Calculated properties

formula; system; functional; remark; result
surface reaction HCOOH(ads) + F(ads) → HCOO(ads) + HF(ads) on Ir(100); -; RPBE//rev-vdW-DF2; not checked against measurements; energy change of the surface reaction, each species adsorbed on its own -0.47 eV
the reaction MoCl4* + SiI3* → MoCl3* + SiClI3* on Si-terminated hexagonal MoSi2(10-11); -; optB88-vdW//rev-vdW-DF2; "this method puts whole depositions too far uphill; the surface itself rearranges; an adsorbate has partly split"; energy change of the surface reaction, each species adsorbed on its own 0.17 eV
F-terminated Si(100)-(2×1), one F per dimer atom; "etch step F(g) → F (on its neighbour Si), with the surface's Si-Si parted (the first reaction of F• near the Si-Si back bond of (*Ge)(*Si)SiF2; once the site has reacted with 1 F2; Ge in place of one of the site's Si neighbours), 1.18 nm² cell"; r2SCAN+rVV10; not checked against measurements; energy change from the separated reactants to the product -3.17 eV
the reaction CH3C* → CH3* + C* on Al/Ru-terminated RuAl(110); -; r2SCAN+rVV10//rev-vdW-DF2; "not checked against measurements; the slab's lower magnetic state isn't used"; energy change of the surface reaction, each species adsorbed on its own 0.44 eV
dissociation step *N2 → 2 *N on the (0001) facet of Ti5Si3 terminated by both Si and Ti; -; RPBE//rev-vdW-DF2; "not checked against measurements; the program warned about an electronic state; an adsorbed atom has sunk below the surface"; energy change of the surface reaction, each species adsorbed on its own -5.44 eV
the reaction NH* + O* → OH* + N* on Al/Cu-terminated η2-CuAl(001) (axes b < c < a); -; optB88-vdW//rev-vdW-DF2; not checked against measurements; energy change of the surface reaction, each species adsorbed on its own 0.69 eV
Rh(100) surface reaction Cp + O → cyclo[CCHCHCHCH] + OH (all species adsorbed); -; RPBE//rev-vdW-DF2; not checked against measurements; energy change of the surface reaction, each species adsorbed on its own 0.70 eV
TiO2 in non-crystalline form; reaction Ti-O + HBr → Ti-Br + H-O of one molecule with one Ti-O bond, lowest found in a search over such bonds; r2SCAN on r2SCAN+rVV10 geometries; "the same calculation in r2SCAN+rVV10 missed its lab check on reaction energies; a learned potential made the glass; the search is unsure in glasses with a metal; the attacked bond doesn't fully break"; ΔEr with respect to the isolated gas molecule and the empty glass host (exothermic if < 0) -0.05 eV